DFT results

an N vacancy near the interface of Si3N4 on Si(001) (0.5 Å into the Si from interface 2, at a site bonded to 3 Si) was studied in hybrid DFT (HSE06) (remark: one site in one model; this method missed its lab check), where its isotropic HFCC (29Si) of the atom with the largest spin population, charge state 0 equals -164.3 MHz.
a regular Si-Si bond with added 2 H near the interface of SiO2 on Si(001) (model 2) (1.9 Å into the Si from interface 1) was studied in hybrid DFT (HSE06) (remark: one site in one model; this method missed its lab check), where its isotropic HFCC (29Si) of the atom with the largest spin population, charge state +1 equals -724.5 MHz.
Within hybrid DFT (HSE06), a near-interface Si vacancy in a pseudomorphic Si0.5Ge0.5/Si(001) heterostructure (2.0 Å into the Si from interface 1, at a site bonded to 4 Si) (remark: one site in one model; this method missed its lab check) is found to have an isotropic HFCC (29Si) of the atom with the largest spin population, charge state +1 of -292.8 MHz.
Si dangling bond back-bonded to two Si and one O near the HfSiO4/Si(001) interface (0.7 Å inside the Si from interface 1, where its top (001) surface meets HfSiO4) was studied in hybrid DFT (HSE06) (remark: one site in one model; this method missed its lab check), where its isotropic HFCC (29Si) of the atom with the largest spin population, charge state 0 equals -412.3 MHz.
Within hybrid DFT (HSE06), a vacant C site near the SiO2/4H-SiC interface, SiO2 on both polar faces (6.4 Å beneath the SiO2-covered (0001) Si face of 4H-SiC, interface 1, site coordinated to 4 Si) (remark: one site in one model; this method missed its lab check) is found to have an isotropic HFCC (29Si) of the atom with the largest spin population, charge state +1 of -159.5 MHz.
a Ga dangling bond (backed by two As and one O) with Si in place of the Ga near the interface of Al2O3 on cation-terminated In0.5Ga0.5As(001) (0.4 Å into the In0.5Ga0.5As from interface 1, its upper cation-terminated (001) face against Al2O3) was studied in hybrid DFT (HSE06) (remark: one site in one model; the defect moves or rebonds away from this site; this method missed its lab check), where its isotropic HFCC (29Si) of the atom with the largest spin population, charge state +1 equals -676.8 MHz.
the H interstitial near the interface between HfO2/SiO2 and Si0.75Ge0.25(001) strained to Si (1.6 Å into the amorphous SiO2 from interface 4, the lower (001) face of Si0.75Ge0.25 against SiO2, bonded to 1 O at charge +1, bonded to 1 Si at charge -1) was studied in hybrid DFT (HSE06) (remark: one site in one model; the H stays a proton, with its electrons on the stack's own atoms; this method missed its lab check), where its isotropic HFCC (29Si) of the atom with the largest spin population, charge state 0 equals -457.4 MHz.
an O vacancy near the interface of a SiO2 layer on the polar faces of GaN (interface 1 between GaN (Ga face, (0001)) and amorphous SiO2, 3.6 Å into the SiO2, 2 Si nearest neighbours) was studied in hybrid DFT (HSE06) (remark: one site in one model; this method missed its lab check), where its isotropic HFCC (29Si) of the atom with the largest spin population, charge state +1 equals -1114.4 MHz.
Within hybrid DFT (HSE06), an O vacancy near the interface of orthorhombic Hf0.5Zr0.5O2(100) on amorphous SiO2 (4.6 Å deep in the a-SiO2 layer measured from interface 2, bonded to 2 Si) (remark: one site in one model; this method missed its lab check) is found to have an isotropic HFCC (29Si) of the atom with the largest spin population, charge state +1 of -1189.1 MHz.
Within hybrid DFT (HSE06), a silicon vacancy close to the Si(001)/Si4O5N2 interface (8.9 Å into the Si from interface 2, at a site bonded to 4 Si) (remark: one site in one model; this method missed its lab check) is found to have an isotropic HFCC (29Si) of the atom with the largest spin population, charge state -1 of -314.9 MHz.
an O vacancy near the interface of amorphous SiO2 on amorphous InGaZnO4 (model 2) (5.7 Å into the amorphous SiO2 from interface 1, at a site bonded to 2 Si) was studied in hybrid DFT (HSE06) (remark: one site in one model; this method missed its lab check), where its isotropic HFCC (29Si) of the atom with the largest spin population, charge state +1 equals -251.0 MHz.
an O vacancy with added 2 F near the interface of monoclinic HfO2(001) on amorphous SiO2 (0.2 Å into the monoclinic HfO2 from interface 1) was studied in hybrid DFT (HSE06) (remark: one site in one model; this method missed its lab check), where its isotropic HFCC (29Si) of the atom with the largest spin population, charge state -1 equals -1285.8 MHz.
an N vacancy near the interface of Si3N4 on the polar faces of GaN (5.3 Å into the amorphous Si3N4 from interface 2, the N face, (000-1), of GaN against Si3N4, at a site bonded to 3 Si) was studied in hybrid DFT (HSE06) (remark: one site in one model; this method missed its lab check), where its isotropic HFCC (29Si) of the atom with the largest spin population, charge state 0 equals -633.9 MHz.
a Si dangling bond (backed by two Si and one O) near the interface of Al2O3 on Si(001) (0.6 Å into the Si from interface 1, the upper (001) face of Si against Al2O3) was studied in hybrid DFT (HSE06) (remark: one site in one model; this method missed its lab check), where its isotropic HFCC (29Si) of the atom with the largest spin population, charge state 0 equals -462.4 MHz.
a near-interface B_Si defect on a Si DB site (three N neighbors) in the SiO2/Si3N4 stack (at a depth of 6.8 Å in amorphous Si3N4 from interface 1) was studied in hybrid DFT (HSE06) (remark: one site in one model; this method missed its lab check), where its isotropic HFCC (29Si) of the atom with the largest spin population, charge state -1 equals -202.1 MHz.
an N vacancy near the interface of a Si3N4 layer on the polar faces of Al0.25Ga0.75N (interface 2 between Al0.25Ga0.75N (N face, (000-1)) and amorphous Si3N4, 2.3 Å into the Si3N4, 3 Si nearest neighbours) was studied in hybrid DFT (HSE06) (remark: one site in one model; the defect moves or rebonds away from this site; this method missed its lab check), where its isotropic HFCC (29Si) of the atom with the largest spin population, charge state +2 equals -894.9 MHz.
an O vacancy near the interface of SiO2 on Si-strained Si0.75Ge0.25(110) (4.7 Å deep in the a-SiO2 layer measured from interface 2, bonded to 2 Si) was studied in hybrid DFT (HSE06) (remark: one site in one model; this method missed its lab check), where its isotropic HFCC (29Si) of the atom with the largest spin population, charge state +1 equals -1076.8 MHz.
Within hybrid DFT (HSE06), a Si dangling bond bonded to two Si atoms and one Ge atom near the interface of a HfO2/SiO2 gate stack on strained Si0.5Ge0.5(001), Si0.5Ge0.5 at the in-plane lattice constant of Si (0.6 Å below interface 1 on the Si0.5Ge0.5 side, top SiO2/Si0.5Ge0.5(001) interface) (remark: one site in one model; this method missed its lab check) is found to have an isotropic HFCC (29Si) of the atom with the largest spin population, charge state 0 of -283.2 MHz.
V_N defect in the interface region of Si2N2O on Si(001) (4.6 Å deep in the a-Si2N2O layer measured from interface 2, bonded to 3 Si) was studied in hybrid DFT (HSE06) (remark: one site in one model; this method missed its lab check), where its isotropic HFCC (29Si) of the atom with the largest spin population, charge state 0 equals -892.3 MHz.
a near-interface Ge vacancy in a pseudomorphic Si0.75Ge0.25/Si(001) heterostructure (interface 1, 2.1 Å into Si0.75Ge0.25, 4×Si coordination) was studied in hybrid DFT (HSE06) (remark: one site in one model; this method missed its lab check), where its isotropic HFCC (29Si) of the atom with the largest spin population, charge state +1 equals -284.1 MHz.